Relaxed structures from a DFT study of a free-standing 2.34 nm thick (001) film of TaAs (I41md); 16 atomic layers, unlike faces with the top one Ta-terminated

They can include metastable forms, forms that only their symmetry keeps from distorting, and reference structures, such as a clean host or a free molecule. Many lattices were held, and may come from another functional.

A film (8 As and 8 Ta atoms), relaxed in PBEsol:
16
Lattice="3.4446 0 0 0 3.4446 0 0 0 36.5" pbc="T T F"
As 0 1.722 7.583
Ta 1.722 0 8.597
As 0 0 10.543
Ta 1.722 1.722 11.512
As 1.722 0 13.455
Ta 0 1.722 14.406
As 1.722 1.722 16.351
Ta 0 0 17.298
As 0 1.722 19.242
Ta 1.722 0 20.185
As 0 0 22.129
Ta 1.722 1.722 23.075
As 1.722 0 25.017
Ta 0 1.722 25.961
As 1.722 1.722 27.944
Ta 0 0 28.701

A film (8 As and 8 Ta atoms), relaxed in r2SCAN:
16
Lattice="3.4446 0 0 0 3.4446 0 0 0 36.5" pbc="T T F"
As 0 1.722 7.409
Ta 1.722 0 8.459
As 0 0 10.422
Ta 1.722 1.722 11.417
As 1.722 0 13.379
Ta 0 1.722 14.359
As 1.722 1.722 16.322
Ta 0 0 17.294
As 0 1.722 19.256
Ta 1.722 0 20.225
As 0 0 22.186
Ta 1.722 1.722 23.156
As 1.722 0 25.113
Ta 0 1.722 26.086
As 1.722 1.722 28.083
Ta 0 0 28.833

A film (8 As and 8 Ta atoms, net moment 1.5 μB), relaxed in r2SCAN:
16
Lattice="3.4446 0 0 0 3.4446 0 0 0 36.5" pbc="T T F"
As 0 1.722 7.409
Ta 1.722 0 8.46
As 0 0 10.423
Ta 1.722 1.722 11.418
As 1.722 0 13.379
Ta 0 1.722 14.358
As 1.722 1.722 16.321
Ta 0 0 17.294
As 0 1.722 19.255
Ta 1.722 0 20.225
As 0 0 22.185
Ta 1.722 1.722 23.153
As 1.722 0 25.113
Ta 0 1.722 26.089
As 1.722 1.722 28.086
Ta 0 0 28.832
